tetragonal HgMg2S4Zn (space group I-42m), holes in the valence band by r2SCAN + spin-orbit coupling => S (900 K, doping 1e+18 cm⁻³) 784 μV/K, S (900 K, doping 1e+19 cm⁻³) 585 μV/K, S (900 K, doping 1e+20 cm⁻³) 388 μV/K, S (900 K, doping 1e+21 cm⁻³) 198 μV/K